Computed values

## type-II clathrate germanium [Fd-3m, cubic], neutral vacancy, site 96g at 0.07 0.07 0.37, Ge-rich
r²SCAN results
unrelaxed formation energy: 3.76 eV

## Al(IO3)3 [P63], (10-10) surface, ending in O over O, I and O, from the bulk band edges
HSE06 results
ionization energy: 9.39 eV

## hexagonal La2O3 [P-3m1], Ti on La's site
DD-RSH-CAM results
emission width at 300 K (hole capture at charge 0): 0.85 eV

## distrontium stannate(110) surface [P4_2/ncm, tetragonal], Sr2SnO4-terminated, with O beneath, from the bulk band edges
r²SCAN results
electron affinity: 1.35 eV

## Zr3Ru4In [R-3m], (10-11) surface, ending in Ru over Zr, Ru, Zr, Ru and Zr and, on the other side, ending in In over Ru
r²SCAN results
mean surface energy: 2.37 J/m²
mean tensile surface stress averaged over directions: 2.1 N/m

## SrMo0.25Cr0.75O4 [I4_1/a, tetragonal], statistically disordered mixed crystal
r²SCAN results
volume: 14.1 Å³ per atom

## NiPr2BaO5(010) surface [Immm, orthorhombic], terminated by 2 O, with BaPr2NiO beneath
r²SCAN+U results
remark: 4f moments left out
moment within spheres of topmost atoms (Ni): 1.57 μB

## Bi2Sr2O5 [P2_1/m, monoclinic], hydrogen in an interstitial position
DD-RSH-CAM results
remark: further charges may be stable
transition level above valence band (+1/-1): 3.48 eV
transition level below conduction band (+1/-1): 0.58 eV

## Cu2HgSiSe3.583S0.417 [Pmn2_1, orthorhombic], statistically disordered mixed crystal
r²SCAN results
mixing energy: 2.2 meV/atom
interaction parameter: 0.048 eV per shared site
density: 6.11 g/cm³
volume above Vegard's law: 0.0 %

## Mn2VAl [Fm-3m], (111) surface, ending in half a plane of V over Mn
r²SCAN results
moment within spheres of topmost atoms (V): 2.39 μB
moment within spheres of topmost atoms (Mn): 3.65 μB

## SrSbS2F [P-1, triclinic], tin atom occupying an antimony lattice site, site 2i at 0.27 0.6 0.63, in the growth that favours it most
r²SCAN+rVV10 with HSE06 band edges results
formation energy with Fermi level at valence band top (charge +1): -0.08 eV
formation energy with Fermi level at valence band top (charge 0): 0.69 eV
formation energy with Fermi level at valence band top (charge -1): 1.86 eV

## alpha-quartz silicon(IV) oxide [P3_221, trigonal], arsenic atom occupying a silicon lattice site neighboring a hafnium atom occupying a silicon lattice site
HSE06 results
remark: As_Si–Hf_Si(-1) has rearranged away from the named sites; the host may rearrange around As_Si–Hf_Si(-1)
binding energy (positive if they attract) (As_Si(-1) + Hf_Si(0) → As_Si–Hf_Si(-1)): 1.16 eV